Computed values

Within r²SCAN, the recoil ejection of Rh from the surface of adsorbate-free Rh(111) (outward normal recoil of the highest atom, an Rh with 9 Rh-Rh surface bonds, cell area 0.75 nm², 0 K) is found to have a mean length of the Rh-Rh bonds anchoring it to the surface, before the kick of 2.67 Å, a q<sub>Bader</sub> of the kicked Rh (before the kick) of -0.04 e and a mean Bader charge ⟨q_Rh⟩ of its bonding partners before the recoil of -0.01 e.